Computed values

| crystal | space group | system | method | remark | result |
|---|---|---|---|---|---|
| 3C-SiC (F-43m) with Bi on 3.7% of the C sites (1.8×10²¹ cm⁻³) | - | periodic array of neutral dopants, at the undoped r2SCAN lattice, no spin-orbit coupling | r²SCAN | not checked against measurements | n/ND 1 |
| monoclinic GaInO4Zn | P2/m | nitrogen interstitial, Ga and Zn ordered in rows, charge +2, spin 1/2, about Cs symmetry, nucleus: Ga with 5 O at 1.83 to 2.09 Å, 2.47 Å from the atom with the most spin | r2SCAN on HSE06 geometries | the sign means little, as η is near 1 | e²qQ/h for ⁶⁹Ga -34.8 MHz |
| the reaction CH2CC* → CHCC* + H* on Ru(0001) | - | - | rev-vdW-DF2 | this method missed its lab check | intrinsic activation energy of the surface step, from the adsorbed reactant 0.69 eV |
| gaseous ZrCl3(OSiMe3)⁺ | - | doublet, cation of: trichloro(trimethylsiloxo)zirconium | ωB97X-D3(BJ) | - | Hirshfeld spin population on the trimethylsiloxo ligand 0.99 |
| tetragonal Si2W | I4/mmm | substitutional sodium impurity at the silicon site, rich limits from the elemental reference phases or the onset of spontaneous vacancy formation, neglecting secondary compound phases | RPBE on r2SCAN geometries | not checked against measurements; may not be converged with the cell's size | defect formation energy of dissolved Na, W-rich chemical potentials, bulk Na reference 2.90 eV; defect formation energy of dissolved Na, Si-rich chemical potentials, bulk Na reference 3.36 eV |
| NH2NH on Br-precovered Mo(110) (5.3 Br/nm²) | - | surface cell area 1.12 nm² | r2SCAN+rVV10//rev-vdW-DF2 | the same calculation in rev-vdW-DF2 missed its lab check on clean surfaces; the layer rearranges into a higher form than its reference, and a lower one may exist | E_f (vs. NH3(g), H2(g)) 0.20 eV; change in adsorbate binding energy from the clean surface (positive = weakened, negative = strengthened) 0.55 eV |
| V_O with added N near the a-Al2O3/a-InGaZn4O7 interface | - | 1.9 Å from interface 1 on the amorphous Al2O3 side | HSE06 | one site in one model | net spin polarization N↑ − N↓ in charge state +4 1 μB; closest-neighbor bond length of the N atom, to O, charge state +4 1.301 angstrom; intrinsic atomic orbital charge, N atom, q = +4 0.15 e; Hirshfeld spin population of the most spin-polarized atom, N, charge state +4 0.54 μB |
| cubic Ag2AlSc | Fm-3m | - | HSE06 | not checked against measurements | ρλ at constant λ 14.8 ×10⁻¹⁶ Ω m² |
| rhombohedral Al5Mo | R-3c | 0.2 at% Al above stoichiometry | r2SCAN + dilute-defect thermodynamics | this method missed its lab check on diffusion in compounds; a lower path may exist | effective activation energy of Al interstitial diffusion along the c axis at 300 °C (formation + migration) 5.01 eV; effective activation energy of Mo interstitial diffusion along the c axis at 300 °C (formation + migration) 8.52 eV |
| zinc blende Si0.5Ge0.5 | - | substitutional manganese impurity at the silicon site, ordered alloy, total magnetic moment 4 μB for q = -1 and 5 μB for q = -2 | r²SCAN | such values missed their lab check | lattice relaxation energy in charge state -1, starting from the relaxed structure of charge state -2 0.06 eV; Huang–Rhys factor in charge state -1, starting from the geometry of charge state -2 4.5; effective phonon energy at charge -1, -1/-2 configuration coordinate 13 meV; lattice relaxation energy in charge state -2, starting from the relaxed structure of charge state -1 0.07 eV; Huang–Rhys factor in charge state -2, starting from the geometry of charge state -1 5.2; effective phonon energy at charge -2, -1/-2 configuration coordinate 14 meV |
| a-InZnO (In:Zn = 1:3) | - | Zn atom (with a share of the trapped electrons; neighbours O at 1.97, 1.97 and 2.07 Å; nearest metal Zn at 2.52 Å; 2.16 Å from the defect) at interstitial H (charge -1; as a hydroxyl; nearest metals Zn at 2.2 Å, Zn at 2.4 Å, Zn at 2.4 Å, Zn at 2.4 Å and Zn at 2.4 Å) | r2SCAN ΔSCF | not checked against measurements; a learned potential made the glass; it may ionize in a larger cell; metals trap two of the electrons, and in HSE06 such forms are almost never as stable as charge +1; without the cell's charged background, about 0.2 eV higher per unit of positive charge | ΔEB(Zn 2p) with respect to the pristine-film Zn average -0.22 eV |
| chlorine substituting for oxygen in amorphous indium gallium zinc oxide (In:Ga:Zn = 1:1:2) | - | originally fourfold-coordinated O site, 1.98 Å to Zn, 2.11 Å to In, 2.13 Å to Zn, 2.21 Å to In, Fermi level at the bottom of the conduction band, ½Cl2 and ½O2 as references | HSE06 | a learned potential made the glass; not checked against measurements; one site in one model | formation energy at charge +1 1.88 eV; formation energy at charge -1 4.67 eV |